1. amorphous InGaZnO4 quenched at 270 K/ps, Ga atom (neighbours O at 1.80, 1.83 and 1.90 Å; H at 1.58 Å; nearest metal In at 2.95 Å; 1.58 Å from the defect) at an O vacancy holding one H (charge +1; as H on metal; the missing O was bonded to 2 In and 1 Ga; nearest metals Ga at 1.9 Å, In at 2.1 Å, In at 2.5 Å, Ga at 3.5 Å and In at 3.5 Å): DFT (r2SCAN) (remark: such values missed their lab check; a learned potential made the glass) ⁷¹Ga quadrupole coupling C_Q (eQV_zz/h) 25.7 MHz, quadrupole asymmetry parameter η 0.41